Simulation summary

HfO₂:(La,Ta) in the polar Pca2₁ phase, on 6.25% and 6.25% of cation sites respectively (σ = 0, Hf₂₈La₂Ta₂O₆₄ SQS (one configuration), homogeneous P reversal through P4_2/nmc) was studied in DFT-r2SCAN (remark: not checked against measurements), where its energy barrier for polarization reversal equals 56.7 meV per formula unit, its energy of the switched state relative to the initial state, with the dopant sites unchanged equals -6.0 meV per formula unit and its c-axis spontaneous polarization, half the polarization change on switching equals 49.8 μC/cm².
Within HSE06 on r2SCAN+rVV10 geometries, polar orthorhombic (Pca21) HfO₂ with Ce on 12.5% of the cation sites (no applied stress, Hf₂₈Ce₄O₆₄ quasirandom supercell (one configuration), homogeneous reversal via polar-spacer layer interchange) (remark: not checked against measurements; may be too low, as this method's own top may lie elsewhere; another path to the same state is lower) is found to have an energy barrier for polarization reversal of 37.6 meV per formula unit.
Within DFT (LDA), wurtzite AlN with In on 25% of the cation sites, with the dopants confined to every second basal plane (stress-free, Al36In12N48 cell, lowest unconstrained path found for polarization reversal in 48 formula units) (remark: not checked against measurements) is found to have an energy barrier for polarization reversal of 104.7 meV per formula unit.
HfO₂:(Al,Ta) in the polar Pca2₁ phase, on 3.12% and 3.12% of cation sites respectively (σ = 0, Hf₃₀AlTaO₆₄ SQS (one configuration), homogeneous P reversal through P4_2/nmc) was studied in DFT-r2SCAN (remark: not checked against measurements; the tetragonal structure is distorted), where its energy barrier for polarization reversal equals 63.9 meV per formula unit, its energy of the switched state relative to the initial state, with the dopant sites unchanged equals -0.5 meV per formula unit and its c-axis spontaneous polarization, half the polarization change on switching equals 49.6 μC/cm².
Within DFT-r2SCAN, wurtzite AlN with B on 16.7% of the cation sites ((0001) film at -3% biaxial strain, one quasi-random Al40B8N48 cell, lowest unconstrained path found for polarization reversal in 48 formula units) (remark: not checked against measurements) is found to have an energy barrier for polarization reversal of 77.5 meV per formula unit.
Within DFT (LDA), polar orthorhombic (Pca21) HfO2 with Sm on 6.25% of the cation sites and compensating vacancies on 1.56% of the O sites (stress-free, one quasi-random Hf30Sm2O63 cell, uniform polarization reversal with oxygen crossing the cation planes, through Pbcm) (remark: not checked against measurements) is found to have an energy barrier for polarization reversal of 155.3 meV per formula unit, an energy of the switched state relative to the initial state, with the dopant sites unchanged of 3.7 meV per formula unit and a c-axis spontaneous polarization, half the polarization change on switching of 66.5 μC/cm².
wurtzite AlN with Sc on 27.1% of the cation sites ((0001) film at +1% biaxial strain, one quasi-random Al35Sc13N48 cell, uniform polarization reversal through the layered hexagonal structure) was studied in DFT-PBEsol (remark: not checked against measurements), where its energy barrier for polarization reversal equals 166.7 meV per formula unit and its energy of the switched state relative to the initial state, with the dopant sites unchanged equals 2.6 meV per formula unit.
wurtzite GaN with Sc on 41.7% of the cation sites ((0001) film at -2% biaxial strain, one quasi-random Ga28Sc20N48 cell, lowest unconstrained path found for polarization reversal in 48 formula units) was studied in DFT-r2SCAN (remark: not checked against measurements), where its energy barrier for polarization reversal equals 71.7 meV per formula unit.
polar orthorhombic (Pca21) HfO₂ with Ca on 3.12% of the cation sites and compensating vacancies on 1.56% of the O sites ((001) epitaxial film, biaxial strain of 0%, alloy modelled by one Hf₃₁CaO₆₃ SQS, spatially uniform switching by oxygen transit through the metal planes, via Pbcm) was studied in DFT-r2SCAN (remark: not checked against measurements), where its energy barrier for polarization reversal equals 180.2 meV per formula unit, its energy of the switched state relative to the initial state, with the dopant sites unchanged equals -0.1 meV per formula unit and its c-axis spontaneous polarization, half the polarization change on switching equals 67.6 μC/cm².
Within HSE06 on r2SCAN+rVV10 geometries, polar orthorhombic (Pca21) HfO₂ with Ni on 6.25% of the cation sites and compensating vacancies on 3.12% of the O sites (no applied stress, Hf₃₀Ni₂O₆₂ quasirandom supercell (one configuration), homogeneous reversal via polar-spacer layer interchange) (remark: not checked against measurements; may be too low, as this method's own top may lie elsewhere; another path to the same state is lower) is found to have an energy barrier for polarization reversal of 70.0 meV per formula unit.
Within DFT-r2SCAN, polar orthorhombic (Pca21) ZrO₂ with Gd on 6.25% of the cation sites and compensating vacancies on 1.56% of the O sites ((001) epitaxial film, biaxial strain of 0%, alloy modelled by one Zr₃₀Gd₂O₆₃ SQS, spatially uniform switching by oxygen transit through the metal planes, via Pbcm) (remark: not checked against measurements) is found to have an energy barrier for polarization reversal of 160.6 meV per formula unit, an energy of the switched state relative to the initial state, with the dopant sites unchanged of 15.6 meV per formula unit and a c-axis spontaneous polarization, half the polarization change on switching of 68.8 μC/cm².
o-HfO₂ (Pca2₁, polar) ((001) epitaxial film, 0% biaxial strain, polarization reversal of 32 formula units along the lowest path found without constraints) was studied in r2SCAN+rVV10 (remark: not checked against measurements), where its energy barrier for polarization reversal equals 38.2 meV per formula unit.
Within DFT-PBEsol, polar orthorhombic (space group No. 29) HfO₂ with Si on 3.12% of cation sites and uncompensated V_O on 1.56% of the O sublattice (fully relaxed, one Hf₃₁SiO₆₃ SQS, lowest unconstrained polarization switching pathway found for 32 f.u.) (remark: not checked against measurements; the saddle is unconfirmed; a path that begins at a vacancy wasn't tried) is found to have an energy barrier for polarization reversal of 85.6 meV per formula unit.
Within DFT (LDA), wurtzite GaN with B on 20.8% of the cation sites (stress-free, one quasi-random Ga38B10N48 cell, uniform polarization reversal through the layered hexagonal structure) (remark: not checked against measurements) is found to have an energy barrier for polarization reversal of 432.1 meV per formula unit and an energy of the switched state relative to the initial state, with the dopant sites unchanged of 3.1 meV per formula unit.
Dy-substituted wurtzite GaN (33.3% cation-site substitution) (fully relaxed, one Ga₃₂Dy₁₆N₄₈ SQS, uniform switching through the layered hexagonal (P6_3/mmc) structure) was studied in HSE06 on r2SCAN+rVV10 geometries (remark: not checked against measurements), where its energy barrier for polarization reversal equals 268.0 meV per formula unit.
Within HSE06 on r2SCAN+rVV10 geometries, polar orthorhombic (Pca21) Hf₀.₅Zr₀.₅O₂ with Bi on 18.8% of the cation sites and compensating vacancies on 4.69% of the O sites (fully relaxed, one Hf₁₃Zr₁₃Bi₆O₆₁ SQS, lowest unconstrained polarization switching pathway found for 32 f.u.) (remark: not checked against measurements) is found to have an energy barrier for polarization reversal of 40.5 meV per formula unit.
Within DFT (LDA), ZrO₂:(Sc,Ta) in the polar Pca2₁ phase, on 3.12% and 3.12% of cation sites respectively (fully relaxed, one Zr₃₀ScTaO₆₄ SQS, lowest unconstrained polarization switching pathway found for 32 f.u.) (remark: not checked against measurements) is found to have an energy barrier for polarization reversal of 33.8 meV per formula unit.
Lu-substituted wurtzite GaN (16.7% cation-site substitution) ((0001)-oriented film at -3% biaxial strain, single Ga₄₀Lu₈N₄₈ special quasirandom structure, lowest unconstrained polarization-switching path found for 48 formula units) was studied in DFT (LDA) (remark: not checked against measurements), where its energy barrier for polarization reversal equals 112.9 meV per formula unit.
orthorhombic Pca2_1 HfO₂ with La and Al on 3.12% and 3.12% of the cation sites and compensating V_O on 1.56% of the O sites (fully relaxed, one Hf₃₀LaAlO₆₃ SQS, lowest unconstrained polarization switching pathway found for 32 f.u.) was studied in r2SCAN+rVV10 (remark: not checked against measurements), where its energy barrier for polarization reversal equals 38.6 meV per formula unit.
Within DFT-r2SCAN, polar orthorhombic (Pca21) Hf0.5Zr0.5O2 with Ca on 3.12% of the cation sites and compensating vacancies on 1.56% of the O sites ((001) film at -1% biaxial strain, one quasi-random Zr16Hf15CaO63 cell, lowest unconstrained path found for polarization reversal in 32 formula units) (remark: not checked against measurements) is found to have an energy barrier for polarization reversal of 32.4 meV per formula unit.
Within DFT-r2SCAN, polar orthorhombic (Pca21) ZrO₂ with Sc on 6.25% of the cation sites and F on 3.12% of the anion sites (zero external stress, single Zr₃₀Sc₂O₆₂F₂ SQS cell, concerted ferroelectric switching by O migration across the cation layers via Pbcm) (remark: not checked against measurements) is found to have an energy barrier for polarization reversal of 134.9 meV per formula unit, an energy of the switched state relative to the initial state, with the dopant sites unchanged of 0.0 meV per formula unit and a c-axis spontaneous polarization, half the polarization change on switching of 66.0 μC/cm².
Within DFT-r2SCAN, polar orthorhombic (Pca21) Hf0.5Zr0.5O2 with Sc on 12.5% of the cation sites and compensating vacancies on 3.12% of the O sites (stress-free, one quasi-random Hf14Zr14Sc4O62 cell, uniform polarization reversal with the polar and spacer layers swapping roles) (remark: not checked against measurements) is found to have an energy barrier for polarization reversal of 37.3 meV per formula unit, an energy of the switched state relative to the initial state, with the dopant sites unchanged of 26.7 meV per formula unit and a c-axis spontaneous polarization, half the polarization change on switching of 39.2 μC/cm².
Ti-doped wurtzite ZnO with Ti on 2.08% of cation sites and charge-compensating vacancies on 2.08% of cation sites (fully relaxed, one Zn₄₆TiO₄₈ SQS, uniform switching through the layered hexagonal (P6_3/mmc) structure) was studied in DFT (LDA) (remark: not checked against measurements), where its energy barrier for polarization reversal equals 103.1 meV per formula unit, its energy of the switched state relative to the initial state, with the dopant sites unchanged equals 0.1 meV per formula unit and its c-axis spontaneous polarization, half the polarization change on switching equals 87.7 μC/cm².
Lu-substituted wurtzite GaN (25% cation-site substitution) (fully relaxed, one Ga₃₆Lu₁₂N₄₈ SQS, uniform switching through the layered hexagonal (P6_3/mmc) structure) was studied in HSE06 on r2SCAN+rVV10 geometries (remark: not checked against measurements), where its energy barrier for polarization reversal equals 306.0 meV per formula unit.